Simulation summary

Task: estimate the r2SCAN+rVV10 result for the reaction Si-H* + MoO2Cl2 → Si-Cl* + MoHO2Cl (ligand's swap with surface hydrogen) on Si(100) (2×1) surface with two H per dimer, one on each dimer atom (cell cross-section 1.18 nm² parallel to the surface) (remark: not checked against measurements).
Answer: surface reaction barrier from the adsorbed reactant, E_act 1.01 eV, relative energy of the transition state (zero = separated reactants) 0.57 eV, Eb,rev referenced to the adsorbed products 0.51 eV and max(Ej − Ei) over all states i and later states j of the reaction path, including the desorbed state 1.01 eV

Task: estimate the RPBE//r2SCAN+rVV10 result for the etch step (*O)3Si(OH) + HCl(g) → (*O)3SiCl + H2O(g) (HCl replacing OH) on amorphous SiO2 with 1.4 free OH per nm² (at the Si that starts bonded to O at 1.62, O at 1.63, O at 1.65 and O at 1.66 Å, whose 1.62 Å bond breaks, 1.45 nm² cell) (remark: r2SCAN+rVV10 missed its lab check on barriers; one patch of a glass that a learned potential made; one site of one small amorphous model; the surface is metastable, as it has a lower form).
Answer: E(TS) − E(adsorbed reactants) 1.09 eV, transition state energy ETS referenced to the free reactants 1.07 eV and reverse activation barrier with respect to the adsorbed final state 0.32 eV

Q: What does ωB97M-V//r2SCAN+rVV10 give for the reaction Si-H* + Hf(NMe2)4 → Si-Hf(NMe2)3* + HNMe2 (ligand exchange on a hydrogen-ended surface) on Si0.5Ge0.5(100)-(2×1):H surface (one H per dimer atom) (cell cross-section 1.22 nm² parallel to the surface) (remark: not checked against measurements; a lower path may exist; one random arrangement of the alloy)?
A: The surface reaction barrier from the adsorbed reactant, E_act is 0.80 eV, the relative energy of the transition state (zero = separated reactants) is -0.01 eV, the Eb,rev referenced to the adsorbed products is 0.58 eV and the max(Ej − Ei) over all states i and later states j of the reaction path, including the desorbed state is 0.80 eV.

Q: What does rev-vdW-DF2//r2SCAN+rVV10 give for the reaction N-H* + Ru(PhEt)(Et-chd) → N-Ru(Et-chd)(PhEt·H)* (Ru(PhEt)(Et-chd) = (1-ethyl-1,4-cyclohexadiene)(ethylbenzene)ruthenium) at a full inhibitor layer of acetic acid (bound by AcOH + NH2* → C2H3O2* + NH3; 4.3 per nm²) on amorphous Si3N4 with 4.3 NH2 and 4.3 NH per nm² (1.16 nm² cell) (remark: not checked against measurements; crowded by its periodic images; its edge-sharing tetrahedra may be unusually reactive; one patch of a glass that a learned potential made; the slab has a lower form)?
A: The ETS − EIS, with the adsorbed state as initial state (IS) is 3.37 eV.

Task: estimate the RPBE//r2SCAN+rVV10 result for the reaction C6H6 → C6H5* + H* (by C-H scission, on the surface's metal atoms) on bare TiN(100) surface (cell footprint 1.16 nm²) (remark: r2SCAN+rVV10 missed its lab check on barriers; its electronic state is in doubt).
Answer: ETS − EIS, with the adsorbed state as initial state (IS) 1.59 eV and ΔETS (vs. separated reactants) 2.00 eV